r2SCAN run on densified a-SiO2 with one extra Rh atom, charge -1, mean over cells' lowest sites (remark: this method missed its lab check; the glass is a bond-switching model) finished: nearest-neighbour distance from Rh = 1.98 angstrom
PBEsol run on Ir (space group Fm-3m), Rh on Ir's site at the 1/2⟨110⟩ edge dislocation, Burgers vector 1/2⟨110⟩, line along ⟨112⟩, glide plane (111), one defect per 9.4 Å of line finished: bulk value of the shortest Rh bond length = 2.71 angstrom, Löwdin charge of Rh in the bulk = 0.14 e